Simulation summary

formula & case & theory & remark & core-level Hf 4f7/2 binding-energy shift (relative to the substrate's own line) [eV] \\
\hline
hydroxylated monoclinic HfO2(-111), with 2.3 terminal OH and 2.3 bridging OH per nm² & Hf atom (bonded to 4 Cl, and to 2 O of the surface) of intact adsorbed HfCl4, coverage 0.76 per nm² & PBEsol ΔSCF on r²SCAN+rVV10 geometries & its lab check passed, but had no case like this; partly dissociated, with a bond stretched by over 18%; at best metastable, as a reacted form is lower; a bond of the surface opens; less sure for a transition metal in a compound & 0.62 \\